Computed values

We ran DFT (r2SCAN) on CaYGa₄ (No. 119) and found that its plasma frequency is 4.31 eV, its rms Fermi velocity is 5.72 ×10⁵ m/s, its resistivity times mean free path is 15.7 ×10⁻¹⁶ Ω m², its lowest plasma frequency is 3.82 eV, its highest plasma frequency is 4.54 eV and its resistivity times mean free path along best axis is 14.0 ×10⁻¹⁶ Ω m².
We ran DFT (r2SCAN) on La₃Ni₂ (No. 12) and found that its plasma frequency is 2.63 eV, its rms Fermi velocity is 3.00 ×10⁵ m/s, its resistivity times mean free path is 22.9 ×10⁻¹⁶ Ω m², its lowest plasma frequency is 2.17 eV, its highest plasma frequency is 3.15 eV and its resistivity times mean free path along best axis is 16.6 ×10⁻¹⁶ Ω m².
When SrV7O12 (C2/m) is calculated with r2SCAN+U, the plasma frequency is 0.78 eV, the rms Fermi velocity is 1.23 ×10⁵ m/s, the resistivity times mean free path is 111 ×10⁻¹⁶ Ω m², the lowest plasma frequency is 0.38 eV, the highest plasma frequency is 1.12 eV and the resistivity times mean free path along best axis is 60.9 ×10⁻¹⁶ Ω m².
We ran DFT (r2SCAN) on NiRh₃Al₄ (No. 123) and found that its plasma frequency is 4.84 eV, its rms Fermi velocity is 5.58 ×10⁵ m/s, its resistivity times mean free path is 14.6 ×10⁻¹⁶ Ω m², its lowest plasma frequency is 4.11 eV, its highest plasma frequency is 5.17 eV and its resistivity times mean free path along best axis is 13.4 ×10⁻¹⁶ Ω m².